Relaxed structures from a DFT study of interstitial Ga near the interface of amorphous HfO2 on amorphous InGaZn4O7

They can include metastable forms and reference structures, such as a clean host or a free molecule. Learned potentials proposed many of the starting structures, and made any amorphous part.

A periodic cell (Ga23Hf80In22O314Zn88, charge +2, net moment 1 μB), relaxed in HSE06:
527
Lattice="11 11 0 -11 11 0 0 0 26.5684" pbc="T T T"
Ga -0.939 0.973 0.125
O -6.575 8.618 0.058
O 4.418 8.655 0.089
O -0.006 17.969 0.488
O 2.955 6.529 0.634
O -0.036 7.136 0.554
O 3.024 17.433 0.587
In 1.57 2.587 0.858
O -4.205 8.99 0.876
O 6.774 8.99 0.895
O -1.28 9.51 0.876
In 1.456 13.507 0.865
Zn 0.146 10.806 1.048
Zn -3.775 18.109 1.049
O -1.324 20.155 0.99
Zn -3.641 7.122 1.094
O -4.811 5.567 1.286
O -4.87 16.522 1.301
Zn -8.02 8.321 1.366
Zn 2.856 8.406 1.374
O -9.043 9.919 1.413
O 1.882 10.011 1.401
Zn -5.098 12.795 1.403
O 1.365 4.539 1.461
O -5.852 10.98 1.488
O 5.164 11.023 1.474
Zn 5.876 12.846 1.458
O 1.327 15.473 1.478
In -3.004 10.529 1.552
In 8.033 10.483 1.578
O -0.317 1.867 1.739
Zn 4.382 6.013 1.941
Zn 4.419 16.941 1.939
O -0.159 12.595 2.029
Zn 0.216 20.789 1.977
Zn 3.32 11.101 2.14
Zn -1.001 18.34 2.068
Zn -0.83 7.93 2.193
Zn -7.657 11.085 2.189
O 7.749 12.449 2.312
O -3.205 12.451 2.274
Zn 5.498 9.229 2.435
Zn -5.41 9.176 2.466
O -8.476 12.837 2.538
O 2.602 12.878 2.5
O -5.684 14.225 2.559
O 5.308 14.322 2.563
O -2.185 4.197 2.705
Zn -4.153 4.434 2.739
O -2.154 15.124 2.725
Zn -4.152 15.361 2.716
Ga -1.795 2.448 2.764
O -2.581 7.284 2.789
O -6.685 7.802 2.798
O 4.246 7.846 2.798
Ga -1.723 13.365 2.781
O -2.719 18.135 2.844
Zn 1.476 5.236 3.222
Zn 1.453 16.179 3.232
O 7.041 9.954 3.549
O 3.46 5.482 3.636
O -3.938 9.987 3.561
O 3.423 16.477 3.626
O 0.042 17.504 3.639
O 0.1 6.53 3.671
Zn 0.961 12.864 3.737
Zn 0.944 1.93 3.767
In -7.286 14.241 3.775
In 3.698 14.235 3.77
O -0.473 20.341 3.767
O -0.714 9.189 3.925
O -7.018 10.552 4.009
O 3.992 10.57 3.977
In -2.001 5.752 4.149
In -2.059 16.624 4.235
O -0.988 1.905 4.406
O 1.723 3.597 4.439
Zn 7.929 8.521 4.386
Zn -2.779 8.71 4.446
Zn -5.228 11.223 4.402
Zn 5.774 11.245 4.394
Ga 3.705 7.157 4.5
O -1.054 12.883 4.512
O 1.695 14.559 4.453
Ga 3.716 18.142 4.486
O 2.213 8.358 4.614
O -4.013 15.856 4.647
O 2.219 19.339 4.576
O -3.96 4.914 4.652
Zn -0.858 10.948 4.738
Ga 0.413 18.969 4.72
Ga 0.416 7.962 4.792
Zn 10.126 10.967 4.761
O -6.024 13.071 5.049
O 5 13.093 5.033
O -9.707 11.341 5.112
O 1.289 11.324 5.104
Ga -8.269 10.042 5.192
Ga 2.752 10.057 5.173
Zn 6.339 14.39 5.527
Zn -4.669 14.337 5.554
O -2.745 7.219 5.683
O -5.958 7.418 5.698
O 5.085 7.448 5.657
O -2.78 18.175 5.68
Zn 0.993 4.701 5.946
O -1 4.966 5.857
O -1.011 15.941 5.912
Zn 0.994 15.662 5.974
Zn -1.449 3.074 6.103
Zn -4.499 6.166 6.129
O -2.11 10.421 6.115
O 8.908 10.448 6.113
Zn -1.451 14.025 6.149
Zn -4.548 17.116 6.159
O 2.276 6.049 6.422
O -4.993 10.858 6.382
O 6.024 10.874 6.363
O 2.244 17.041 6.434
O 0.001 18.96 6.494
O 0.047 7.938 6.579
Ga 1.191 1.351 6.684
Ga 1.188 12.345 6.672
O 7.775 13.428 6.704
Zn -5.657 8.998 6.788
Zn 5.348 9.015 6.789
Zn -6.341 12.293 6.792
Zn 4.667 12.31 6.775
O -3.252 13.416 6.756
O 0.428 2.983 6.919
O -7.681 9.559 6.888
O 3.355 9.598 6.875
Ga 7.685 11.529 6.948
O -5.68 15.511 6.933
O 5.327 15.525 6.918
Ga -3.326 11.505 6.959
O 0.43 13.972 6.953
In -1.563 6.581 7.335
In -1.566 17.591 7.348
Zn -0.829 9.568 7.375
O -8.154 12.155 7.448
O 2.851 12.172 7.431
Zn -0.82 20.576 7.368
Zn 3.652 5.262 7.536
Zn 3.666 16.288 7.521
Zn 1.905 18.573 7.63
O 0.122 0.287 7.73
Zn 1.894 7.561 7.653
O 0.122 11.278 7.725
O -3.395 5.544 7.994
O -3.404 16.544 7.997
O -4.666 8.347 8.377
O 6.331 8.35 8.375
Ga -8.345 10.443 8.485
Ga 2.672 10.457 8.473
O -5.757 13.017 8.517
O 5.253 13.026 8.502
In -4.445 14.669 8.468
In 6.549 14.687 8.457
Zn 0.629 3.889 8.732
O -0.333 5.578 8.73
O 7.701 11.266 8.75
O -0.331 16.588 8.738
O -1.612 19.389 8.74
O -1.61 8.39 8.76
O 1.474 9.073 8.835
O -3.301 11.255 8.762
Zn 0.639 14.898 8.75
O 1.437 20.063 8.814
O 2.591 4.125 8.948
O 3.494 6.883 8.909
O 2.599 15.137 8.948
O 3.495 17.892 8.904
Zn -7.685 13.338 9.234
Zn 3.32 13.348 9.221
Ga 0.245 0.915 9.465
Zn -6.369 8.352 9.5
Zn 4.623 8.354 9.497
Ga 0.25 11.919 9.456
In -4.264 6.469 9.636
O -6.816 10.244 9.612
O 4.196 10.253 9.607
Zn -5.263 11.531 9.637
Zn 5.741 11.545 9.63
In -4.274 17.462 9.644
O -0.31 2.585 9.825
In -3.294 9.344 9.815
In 7.699 9.348 9.803
O 2.047 11.755 9.84
O -0.312 13.586 9.824
O -8.961 11.742 9.852
O -5.645 15.887 10.056
O 5.361 15.898 10.052
In -0.055 8.946 10.3
In -0.067 19.937 10.302
O -0.88 10.869 10.391
O 10.111 10.861 10.387
Zn -2.738 12.354 10.438
Zn 8.262 12.362 10.43
O -3.631 14.121 10.418
O 7.37 14.128 10.408
In 3.307 5.495 10.485
Ga -0.725 5.929 10.467
In 3.313 16.503 10.482
Ga -0.728 16.926 10.475
O -2.57 6.121 10.885
O -4.933 7.996 10.883
O 6.056 7.991 10.88
O -2.575 17.116 10.887
O 4.085 13.081 11.043
O 0.529 7.127 11.057
O -4.09 10.982 11.101
O 6.914 10.983 11.092
O -6.923 13.074 11.054
O 0.519 18.127 11.073
Zn -5.426 14.332 11.386
Zn 5.578 14.341 11.381
O -2.061 8.864 11.494
In -7.675 10.976 11.548
In 3.328 10.98 11.539
O -2.071 19.858 11.482
Zn -2.571 4.272 11.64
Zn -2.573 15.268 11.647
O -0.574 4.561 11.713
O -0.575 15.558 11.718
Zn -0.228 2.632 11.786
Zn -0.232 13.628 11.782
O -9.408 9.8 11.934
O 1.595 9.801 11.929
O 2.298 4.592 12.098
O 3.711 6.899 12.101
O 2.304 15.602 12.098
O 3.713 17.911 12.091
Zn 2.056 7.952 12.167
Zn -1.584 10.619 12.244
Zn 9.408 10.615 12.239
Zn 2.056 18.954 12.173
O -1.916 12.602 12.297
O 9.085 12.601 12.29
Zn -8.243 13.667 12.422
Zn 2.761 13.671 12.408
Zn -2.702 7.39 12.555
Ga -5.837 7.955 12.595
Ga 5.159 7.951 12.597
O -6.291 9.743 12.597
O 4.709 9.741 12.587
Zn -2.704 18.388 12.555
Zn -4.63 10.786 12.948
Zn 6.368 10.786 12.94
O 1.024 1.837 12.992
O 1.03 12.836 12.976
Zn 0.555 5.45 13.081
Zn 0.562 16.449 13.08
O -5.854 15.01 13.176
O 5.15 15.013 13.176
O -4.459 7.031 13.435
O 6.541 7.026 13.433
O -7.279 11.948 13.466
O 3.729 11.947 13.456
O -2.814 4.103 13.565
Zn 3.492 5.123 13.62
O -2.818 15.103 13.571
Zn 3.491 16.115 13.633
Zn -9.962 10.87 13.702
Zn 1.042 10.869 13.691
O 1.384 7.126 13.776
O -4.457 12.62 13.782
O 6.545 12.618 13.779
O 1.39 18.125 13.783
O -1.448 6.662 13.885
O -0.798 9.981 13.881
Ga -2.73 13.273 13.864
Ga 8.272 13.274 13.856
O -1.451 17.665 13.889
O -0.8 20.977 13.874
Zn -4.504 5.086 13.984
Zn -4.51 16.083 13.99
Zn -0.26 8.129 14.329
O -3.831 9.594 14.288
O 7.167 9.593 14.282
Zn -0.255 19.127 14.331
O 2.964 3.208 14.428
O 2.964 14.204 14.413
O -0.064 4.272 14.648
Zn -6.931 10.27 14.618
Zn 4.074 10.27 14.61
O -0.067 15.271 14.641
O -6.487 8.214 14.733
O 4.515 8.211 14.721
Hf -6.186 13.24 14.683
Hf 4.814 13.237 14.679
O -8.823 9.738 14.903
O 2.183 9.735 14.889
Hf 1.144 2.7 14.997
Hf 1.141 13.696 14.983
O -1.699 12.532 15.188
O 9.3 12.528 15.181
Hf -1.713 5.267 15.354
O 3.108 5.769 15.432
Hf 2.571 7.723 15.412
Hf -2.259 10.335 15.376
Hf 8.739 10.333 15.37
Hf -1.717 16.261 15.35
O 3.109 16.766 15.446
Hf 2.573 18.721 15.423
Hf -4.488 7.848 15.529
Hf 6.507 7.847 15.526
O -3.724 5.898 15.618
O -10.026 11.874 15.625
O 0.971 11.866 15.602
O -3.728 16.9 15.623
O -6.231 11.699 16.026
O 4.775 11.693 16.02
O -5.873 14.782 16.033
O 5.116 14.775 16.038
O -2.526 8.351 16.111
O -2.531 19.353 16.11
O -2.79 3.772 16.245
O 0.642 7.957 16.154
O -2.8 14.77 16.245
O 0.643 18.95 16.161
O -3.468 11.472 16.547
O -0.756 10.006 16.624
O 7.541 11.464 16.554
O -0.751 21.004 16.613
O 1.835 3.32 16.83
O 1.835 14.313 16.808
Hf -9.696 10.284 16.873
Hf 1.305 10.279 16.857
O -5.602 6.573 17.015
O 5.38 6.566 17.013
O -5.125 9.11 17.01
O 5.868 9.099 17.006
Hf 3.394 4.636 17.098
O -1.174 6.032 17.14
Hf 3.398 15.621 17.109
O -1.181 17.031 17.139
O -8.106 8.766 17.198
O 2.896 8.769 17.183
Hf -2.267 13.07 17.224
Hf 8.743 13.069 17.215
Hf -4.394 4.719 17.371
Hf -4.404 15.717 17.37
Hf -0.915 19.046 17.447
Hf -0.908 8.045 17.454
Hf -5.153 11.074 17.664
Hf 5.851 11.059 17.66
O -0.746 3.509 18.077
O -9.062 11.689 18.11
O 1.95 11.691 18.076
O -0.743 14.504 18.054
Hf -6.519 7.935 18.175
Hf 4.461 7.925 18.178
O -0.849 1.032 18.304
O 2.969 6.212 18.298
O -0.842 12.034 18.293
O 7.249 13.845 18.322
O -3.748 13.873 18.337
O 2.993 17.213 18.308
Hf 0.912 2.305 18.524
Hf 0.919 13.294 18.503
O -6.121 15.253 18.487
O 4.897 15.254 18.494
O 0.327 9.394 18.639
O 0.302 20.405 18.65
O -3.312 5.813 18.753
O -3.314 16.83 18.761
O -2.245 8.671 18.914
O -2.249 19.661 18.913
O -6.281 9.888 18.961
O 4.734 9.871 18.97
O -3.498 11.293 19.004
O 7.495 11.261 19.013
Hf -1.445 5.096 19.191
O -5.91 12.492 19.212
O 5.105 12.472 19.219
O 2.338 14.778 19.203
Hf -1.435 16.078 19.177
O 2.311 3.786 19.252
O 0.337 17.864 19.342
O 0.318 6.858 19.357
Hf -1.629 10.606 19.56
Hf 9.365 10.598 19.569
O -5.351 7.439 19.818
O 5.638 7.399 19.806
Hf 1.877 16.668 20.05
Hf 1.868 5.681 20.071
Hf -6.812 14.223 20.077
Hf 4.195 14.208 20.071
Hf -3.33 18.617 20.232
Hf -3.325 7.681 20.278
Hf -3.791 12.978 20.309
Hf 7.204 12.965 20.285
O -2.371 3.633 20.38
Hf 1.077 8.764 20.354
O -2.345 14.628 20.386
Hf 1.055 19.735 20.351
O 0.617 1.995 20.537
O 0.648 12.98 20.512
O 2.785 7.588 20.568
O -8.602 10.258 20.636
O 2.413 10.301 20.583
Hf -6.65 10.969 20.555
Hf 4.373 10.952 20.565
O 2.769 18.561 20.608
O -0.037 15.652 20.707
O -0.067 4.665 20.757
O -2.01 12.117 20.839
O 8.979 12.116 20.842
O -1.992 6.409 20.921
O -1.975 17.383 20.898
O -0.108 10.333 21.047
O 3.627 5.064 21.136
O -5.098 14.414 21.096
O 5.905 14.384 21.112
O -0.124 21.333 21.069
O -7.691 12.648 21.172
O 3.354 12.65 21.198
O 3.586 15.97 21.168
O -2.636 9.518 21.286
O 8.367 9.482 21.298
O -4.843 11.514 21.419
O 6.186 11.491 21.436
Hf -1.013 2.73 21.569
Hf -6.294 7.398 21.643
Hf 4.697 7.363 21.624
Hf -0.97 13.718 21.552
Hf -9.441 11.694 21.826
Hf 1.598 11.708 21.843
O -6.268 9.444 21.883
O 4.766 9.407 21.874
O 6.742 7.887 22.117
O -4.27 7.979 22.141
O -0.037 7.997 22.073
O -0.026 18.967 22.054
O 1.438 5.974 22.292
O 1.427 16.927 22.279
Hf -0.733 5.896 22.426
Hf -0.749 16.869 22.421
O -5.252 5.888 22.613
Hf 6.687 9.95 22.621
O 5.647 5.85 22.692
Hf -4.383 10.031 22.688
O -3.148 13.508 22.663
O 7.888 13.54 22.685
Hf -1.106 9.881 22.84
O -0.158 12.141 22.934
Hf -4.413 15.065 22.939
Hf 6.549 15.095 22.935
Hf -1.069 20.832 22.883
O -0.137 1.246 22.975
O 1.907 3.392 22.998
O 1.665 9.744 23.026
O 1.731 14.244 22.954
Hf 3.155 4.831 23.126
O -9.545 9.75 23.099
Hf 2.962 15.653 23.091
O -0.655 3.919 23.228
O -0.705 14.935 23.183
O 3.556 7.254 23.334
O 3.59 18.351 23.338
O -2.69 5.494 23.402
O -2.743 16.498 23.375
Hf 1.559 18.682 23.447
Hf 1.533 7.731 23.458
O 8.306 10.894 23.521
O -2.714 10.883 23.557
O -6.316 14.482 23.631
O 4.642 14.494 23.631
O -2.147 8.285 23.791
O -8.669 12.01 23.786
O 2.335 12.026 23.817
O -2.146 19.264 23.793
Hf -3.85 7.089 24.077
Hf -3.888 18.061 24.093
O -5.272 11.585 24.221
O 5.742 11.668 24.262
Hf 0.703 2.611 24.379
O -0.019 17.714 24.428
O -0.015 6.726 24.488
O -4.919 8.89 24.478
O 6.11 8.916 24.453
Hf 7.641 12.497 24.55
Hf 0.541 13.446 24.481
Hf -3.24 12.508 24.636
O -0.196 9.675 24.736
Hf -6.922 12.875 24.805
O 2.49 16.708 24.776
Zn -1.843 4.186 24.884
O 2.497 5.682 24.873
Hf 4.043 12.929 24.879
O 7.232 14.589 24.937
Zn -1.849 15.126 24.878
O -0.327 20.768 24.892
Hf 1.854 10.443 25.022
O -3.789 14.596 24.95
Hf -9.209 10.436 25.05
O -1.451 13.082 25.088
O -5.368 6.117 25.214
O -1.524 2.014 25.31
O 5.606 6.149 25.271
O 2.167 8.421 25.274
O 2.122 19.417 25.274
Hf -7.043 7.165 25.406
Hf 3.914 7.191 25.458
O 2.461 2.922 25.607
Hf -1.137 8.112 25.643
O 2.397 13.97 25.622
Hf -1.132 19.041 25.634
O 0.008 4.103 25.73
O -7.355 11.026 25.73
O 3.691 11.053 25.734
O -0.013 15.082 25.723
O -2.783 6.987 25.897
O -2.803 17.963 25.91
O 0.806 1 26.025
Hf -5.431 10.2 26.023
Hf 5.592 10.209 26.028
O 0.825 11.908 26.057
Zn -5.095 15.388 26.229
Zn 5.961 15.419 26.24
O -3.714 11.398 26.3
O 7.356 11.354 26.272
O -5.864 13.578 26.335
Hf 1.178 16.549 26.35
Hf 1.102 5.676 26.381
O 5.149 13.628 26.367
